Computed values

At the transition-state theory on optB88-vdW//r²SCAN+rVV10 level, HfCl4 adsorbed on a full inhibitor layer of aniline (bound by aniline → aniline*; 3.3 per nm²), less one molecule per cell, on amorphous HfO2 with 6.7 × 10¹⁴ F atoms/cm² (1.19 nm² cell) (remark: not checked against measurements; it binds more strongly between the inhibitors; one patch of a glass that a learned potential made; the slab has a lower form; with estimated vibrations) shows an Arrhenius activation energy for molecular desorption (250 °C) of 1.20 eV, a decadic logarithm of the molecular desorption rate constant in s⁻¹ at 150 °C of 3.7, a decadic logarithm of the molecular desorption rate constant in s⁻¹ at 250 °C of 6.4 and a decadic logarithm of the molecular desorption rate constant in s⁻¹ at 350 °C of 8.2.

According to transition-state theory on r²SCAN+rVV10, MoO2Cl2 adsorbed on a full inhibitor layer of acetic acid (bound by AcOH → C2H3O2* + ½ H2; 5.2 per nm²) on bare cubic TaN(100), distorted (1.54 nm² cell) (remark: not checked against measurements; the adsorbed precursor is ionized, so this holds only at about one per cell; the ideal slab's distortion is peculiar to this cell; with estimated vibrations) has an Arrhenius activation energy for molecular desorption (400 °C) of 0.95 eV, a log10(ν_des / s⁻¹) for desorption of the intact molecule at 400 °C of 16.4, a decadic logarithm of the molecular desorption rate constant in s⁻¹ at 250 °C of 7.3, a decadic logarithm of the molecular desorption rate constant in s⁻¹ at 400 °C of 9.3 and a decadic logarithm of the molecular desorption rate constant in s⁻¹ at 550 °C of 10.6.

According to transition-state theory on r²SCAN+rVV10, bis(acetylacetonato)dicarbonylruthenium adsorbed on a full inhibitor layer of butanethiol (bound by BuSH → C4H9S* + ½ H2; 5.7 per nm²), less one molecule per cell, on clean Ru(0001) (1.57 nm² cell) (remark: not checked against measurements; with estimated vibrations) has an Arrhenius activation energy for molecular desorption (250 °C) of 0.65 eV, a log10(ν_des / s⁻¹) for desorption of the intact molecule at 250 °C of 18.7, a decadic logarithm of the molecular desorption rate constant in s⁻¹ at 150 °C of 10.9 and a decadic logarithm of the molecular desorption rate constant in s⁻¹ at 250 °C of 12.4.

According to transition-state theory on rev-vdW-DF2//r²SCAN+rVV10, Mo(CO)6 adsorbed on a full inhibitor layer of benzenethiol (bound by PhSH → C6H5S* + ½ H2; 2.0 per nm²), less one molecule per cell, on clean Mo(110) (1.54 nm² cell) (remark: not checked against measurements; the adsorbed molecule has taken so much charge that it has all but reacted; with estimated vibrations) has an Arrhenius activation energy for molecular desorption (250 °C) of 4.87 eV, a decadic logarithm of the molecular desorption rate constant in s⁻¹ at 150 °C of -37.4, a decadic logarithm of the molecular desorption rate constant in s⁻¹ at 250 °C of -26.3 and a decadic logarithm of the molecular desorption rate constant in s⁻¹ at 350 °C of -18.8.

At the transition-state theory on rev-vdW-DF2//r²SCAN+rVV10 level, Mo(CO)6 adsorbed on a full inhibitor layer of iodoethane (bound by EtI → C2H5* + I*; 1.7 per nm²) on pristine TiN(100) (1.78 nm² cell) (remark: not checked against measurements; its electronic state is in doubt; with estimated vibrations) shows an Arrhenius activation energy for molecular desorption (250 °C) of 1.05 eV, a decadic logarithm of the molecular desorption rate constant in s⁻¹ at 150 °C of 6.3, a decadic logarithm of the molecular desorption rate constant in s⁻¹ at 250 °C of 8.7 and a decadic logarithm of the molecular desorption rate constant in s⁻¹ at 350 °C of 10.4.

At the transition-state theory on HSE06-D3(BJ)//r²SCAN+rVV10 level, tricarbonyl(trimethylenemethane)ruthenium adsorbed on a full inhibitor layer of ethanol (bound by EtOH + OH* → C2H5O* + H2O; 4.5 per nm²), less one molecule per cell, on hydroxylated m-ZrO2(-111) surface (4.5 bridging OH/nm²) (1.33 nm² cell) (remark: not checked against measurements; with estimated vibrations) shows an Arrhenius activation energy for molecular desorption (250 °C) of 0.87 eV, a decadic logarithm of the molecular desorption rate constant in s⁻¹ at 150 °C of 7.1, a decadic logarithm of the molecular desorption rate constant in s⁻¹ at 250 °C of 9.1 and a decadic logarithm of the molecular desorption rate constant in s⁻¹ at 350 °C of 10.4.

At the transition-state theory on r²SCAN+rVV10 level, tricarbonyl(trimethylenemethane)ruthenium adsorbed on a full inhibitor layer of aniline (bound by aniline → C6H6N* + ½ H2; 3.0 per nm²), less one molecule per cell, on bare Rh(111) (0.99 nm² cell) (remark: not checked against measurements; r2SCAN+rVV10's magnetism here may be an artefact; with estimated vibrations) shows an Arrhenius activation energy for molecular desorption (250 °C) of 0.72 eV, a log10(ν_des / s⁻¹) for desorption of the intact molecule at 250 °C of 17.6, a decadic logarithm of the molecular desorption rate constant in s⁻¹ at 150 °C of 8.9, a decadic logarithm of the molecular desorption rate constant in s⁻¹ at 250 °C of 10.6 and a decadic logarithm of the molecular desorption rate constant in s⁻¹ at 350 °C of 11.7.

At the transition-state theory on rev-vdW-DF2//r²SCAN+rVV10 level, HfCl4 adsorbed on a full inhibitor layer of aniline (bound by aniline → C6H6N* + H*; 3.6 per nm²), less one molecule per cell, on bare CoSi2(111) slab with a Si-Co-Si top trilayer (1.10 nm² cell) (remark: not checked against measurements; with estimated vibrations) shows an Arrhenius activation energy for molecular desorption (250 °C) of 0.92 eV, a decadic logarithm of the molecular desorption rate constant in s⁻¹ at 150 °C of 6.0, a decadic logarithm of the molecular desorption rate constant in s⁻¹ at 250 °C of 8.1 and a decadic logarithm of the molecular desorption rate constant in s⁻¹ at 350 °C of 9.5.